formula	space group	system	theory	remark	result	observed
TiCu	P3m1	-	EAM (force field)	-	stiffness matrix element C44 34.89 GPa; Poisson's ratio from the Hill-averaged bulk and shear moduli 0.364; longitudinal wave velocity of the polycrystalline aggregate 4.942 km s⁻¹; v_t (polycrystal) 2.288 km s⁻¹; θ_D^el 309.1 K	Cu0.5Ti0.5 (alloy, amorphous): Debye temperature = 326 K (calorimetric, melt-spun ribbon, from low-temperature T^3 term, pulse calorimetry); TiCu (amorphous): Poisson's ratio = 0.36 (293 K)
bixbyite In2O3	Ia-3	-	PBEsol	-	computed band gap 1.0 eV	optical gap = 3.75 eV (cubic bixbyite)
WZrS4	-	ultrathin sheet	PBEsol	-	WF 6.1 eV	-
AlGa3N4	P3m1	-1.5% uniaxial strain along [11-20]	PBEsol	without LO-TO splitting	highest Γ-point phonon frequency 761 cm-1	-